When a neutral Te self-interstitial (Teᵢ) in BaFeTeO₆ in P312 (27-atom host supercell) is calculated with SCAN+rVV10 (remark: doubtful), the calculated maximum gap around the Fermi energy is 0.472 eV.
When Co₂Pd₃Ni in P3m1 is calculated with PBEsol, the speed of sound (shear waves, polycrystal) is 2.624 km/s and the Debye temperature from elastic constants is 376.2 K.
When neutral Cu at an interstitial site (Cuᵢ) in NaCl-type KH (32-atom supercell, H-rich conditions) is calculated with MACE-MPA-0 (machine-learned potential), the formation energy is 1.20 eV.
When PdAuSnBi in P3m1 is calculated with PET-MAD-S 1.6 (machine-learned potential), the c44 is 16.57 GPa, the polycrystalline Poisson's ratio ν (Hill average) is 0.415, the longitudinal wave velocity of the polycrystalline aggregate is 2.907 km/s, the speed of sound (shear waves, polycrystal) is 1.107 km/s and the Debye temperature from elastic constants is 131.4 K.
We ran r2SCAN on the (101̄0) surface of La₃CrAl₃Ge₂ in P6̄2m (d_slab = 12.4 Å) and found that its mean nearest-neighbour distance is 2.831 angstrom, its distance between the top and bottom atomic planes of the slab is 11.43 angstrom and its minimum interatomic distance is 2.681 angstrom.
When the (112̄0) surface of CaSnO₃ in R3̄ (d_slab = 8.3 Å) is calculated with r2SCAN+rVV10, the electron affinity is 3.86 eV.
We ran r2SCAN on a (100) film of NiAgZn4 (about 13 Å thick ({001} on the underlying tetragonal axes), with Cu for the outermost Zn) and found that its electron work function is 4.52 eV.
When a (100) film of CsVS₃ (around 10 Å in thickness, indices relative to the ordered structure's axes) is calculated with HSE06, the highest spin magnetic moment among all atomic sites is 1.313 μB.
We ran r2SCAN on the (101) surface of Ru₂ZnAl₃ in P4/mmm (d_slab = 5.8 Å) and found that its electron work function is 3.94 eV.
When HfPd4Al3 in R-3m is calculated with r2SCAN, the ΔHf is -0.83 eV/atom.
When the (100) surface of Cu₂AlBSe₄ in I4̄ (d_slab = 13.4 Å) is calculated with r2SCAN, the calculated bandgap energy is 0.75 eV.
When a (010) film of MgZrNi2 (about 10 Å thick (on the ordered crystal's own axes), with Zn for the outermost Mg) is calculated with BEEF-vdW, the calculated bandgap energy is 0.00 eV.
When an Au-for-Ni substitution (Au_Ni) (site 5 of 5) in Co₂Pd₇Ni₅ in P3m1 (dopant: Au, 6.67%) is calculated with PBEsol, the DOS within ~0.4 eV of EF is 1.403 states/eV per atom, the near-EF spin polarization is -59.70 %, the total magnetic moment per cell is 27.65 μB and the highest spin magnetic moment among all atomic sites is 2.015 μB.
When the (100) surface of HfZr₂N in Cmc2₁ (d_slab = 6.4 Å) is calculated with r2SCAN+SOC (remark: doubtful: it includes the strain energy of another functional's geometry), the E_surf is 2.19 J m-2.
When the (100) surface of SrScHfPt₂ in I4̄m2 (d_slab = 6.8 Å) is calculated with PBEsol, the E_surf is 1.40 J m-2.
When neutral F at an interstitial site (Fᵢ) in CdFe₂O₄ in I4₁/amd (28-atom cell, chemical potentials of the pure elements) is calculated with MS-B86bl (remark: doubtful: it includes the strain energy of another functional's geometry), the formation energy is -0.24 eV.